DFT results

Task: estimate the r2SCAN+rVV10 result for (0001)-oriented wurtzite Zn₀.₆₇Mg₀.₃₃O between short-circuited silicon-terminated NiSi₂(111) electrodes (8 cation planes thick, ordered alloy with zigzag chains of the rarer cation, fluorite-type NiSi2 strained to fit the film, abrupt single-domain model, at the interface that the polarization points toward) (remark: not checked against measurements; the film reconstructed here).
Answer: number of contacts per unit area between film Mg and electrode Ni atoms 1.2 per nm², length of the shortest contact between magnesium in the film and nickel in the electrode 2.94 Å and average Mg–Ni contact length (Mg in the film, Ni in the electrode) 2.94 Å